First-principles data

compound & case & method & remark & result \\
\hline
gas-phase reaction Cu(P(CH3)3)(acac) → Cu(P(CH3)3) + acac & acac: acetylacetonate & r2SCAN-D4//PBE0-D3(BJ) & not checked against measurements & ΔH$_{r}$(T = 298 K) 426.3 kJ mol⁻¹ \\
vapor-phase ligand metathesis of Rh(CH$_{2}$CHCH$_{2}$)(CO)$_{2}$ with SiH$_{2}$Cl$_{2}$ giving RhCl(CO)$_{2}$ and SiH$_{2}$ClCH$_{2}$CHCH$_{2}$ & - & r2SCAN-D4//ωB97X-D3(BJ) & not checked against measurements & ΔH$_{r}$(T = 298 K) 117.3 kJ mol⁻¹ \\
the gas-phase ligand exchange SnCl4 + AlH3 → SnHCl3 + AlH2Cl & - & PW6B95-D3(BJ)//ωB97X-D3(BJ) & not checked against measurements & ΔH$_{r}$(T = 298 K) -94.0 kJ mol⁻¹ \\
gas-phase reaction TaEt5 + H2S → TaEt4(SH) + C2H6 & - & PBE0-D3(BJ) & not checked against measurements & 298 K reaction enthalpy -137.0 kJ mol⁻¹; reaction entropy ΔS$_{r}$ (298 K, 1 bar) -8 J/(mol K) \\
the gas-phase reaction MoOI3 → MoI3 + O & - & optB88-vdW//PBE0-D3(BJ) & not checked against measurements & ΔH$_{r}$(T = 298 K) 669.3 kJ mol⁻¹ \\
gas-phase ligand exchange AlCl3 + Al(N(CH3)2)3 → Al(N(CH3)2)Cl2 + Al(N(CH3)2)2Cl & - & PW6B95-D3(BJ)//ωB97X-D3(BJ) & not checked against measurements & ΔH$_{r}$(T = 298 K) -30.4 kJ mol⁻¹ \\
the gas-phase reaction Si(CH3)3(N(C(CH3)(NCH3))(CH3)) → CH3NC(CH3)NCH2 + SiH(CH3)3 & - & optB88-vdW//PBE0-D3(BJ) & not checked against measurements & ΔH$_{r}$(T = 298 K) 164.4 kJ mol⁻¹ \\
vapor-phase ligand metathesis of Ni(CH$_{2}$CHCH$_{2}$)$_{2}$ with Si$_{2}$H$_{6}$ giving NiH(CH$_{2}$CHCH$_{2}$) and CH$_{2}$CHCH$_{2}$SiH$_{2}$SiH$_{3}$ & - & r2SCAN-D4//ωB97X-D3(BJ) & not checked against measurements & ΔH$_{r}$(T = 298 K) 162.1 kJ mol⁻¹ \\
gas-phase reaction SbH3 + H2O → SbH2(OH) + H2 & - & r2SCAN-D4//PBE0-D3(BJ) & not checked against measurements & 298 K reaction enthalpy 13.0 kJ mol⁻¹ \\
gas-phase silylation reaction MoO$_{2}$Br$_{2}$ + Si$_{2}$H$_{6}$ → MoO$_{2}$(SiH$_{3}$)Br + SiH$_{3}$Br & - & PBE0-D3(BJ)//ωB97X-D3(BJ) & not checked against measurements; a species has a lower, rearranged form & ΔH$_{r}$(T = 298 K) 35.2 kJ mol⁻¹ \\
the gas-phase protolysis Si(CH3)3(N(CH3)2) + HI → SiI(CH3)2(N(CH3)2) + CH4 & - & CCSD(T)//ωB97X-D3(BJ) & - & ΔH$_{r}$(T = 298 K) -111.1 kJ mol⁻¹ \\
the gas-phase reaction CH3CH2OH + Si(O)(OSiH3)3 → CH2CH2OH + Si(OH)(OSiH3)3 & second reactant: a molecular model of a non-bridging oxygen, which is an Si-O radical; surface modeled: silica & CCSD(T)//ωB97X-D3(BJ) & not checked against measurements & ΔH$_{r}$(T = 298 K) -90.1 kJ mol⁻¹ \\
the gas-phase reaction MoH2Cp2 + Si(OH)4 → MoH2(OSi(OH)3)Cp + CpH & second reactant: a molecular model of a silanol, in a model with no Si-H; surface modeled: silica & PBE0-D3(BJ)//ωB97X-D3(BJ) & not checked against measurements & ΔH$_{r}$(T = 298 K) 144.5 kJ mol⁻¹ \\
gas-phase reaction HfF4 + H2S → HfF3(SH) + HF & - & ωB97M-V//PBE0-D3(BJ) & not checked against measurements & 298 K reaction enthalpy 90.5 kJ mol⁻¹; G(products) − G(reactants) at 298 K and 1 bar 85 kJ mol⁻¹; G(products) − G(reactants) at 500 K and 1 bar 82 kJ mol⁻¹; G(products) − G(reactants) at 700 K and 1 bar 79 kJ mol⁻¹ \\
vapor-phase ligand metathesis of TiF$_{4}$ with SiH$_{2}$I$_{2}$ giving TiF$_{3}$I and SiH$_{2}$FI & - & CCSD(T)//ωB97X-D3(BJ) & not checked against measurements & ΔH$_{r}$(T = 298 K) -19.6 kJ mol⁻¹ \\
reaction of RuCl4 with SiH4 to form Ru(SiH3)Cl3 and HCl in the gas phase & - & PW6B95-D3(BJ)//ωB97X-D3(BJ) & not checked against measurements; a ground state's spin is unsure; a species has a lower, rearranged form & ΔH$_{r}$(T = 298 K) -40.7 kJ mol⁻¹ \\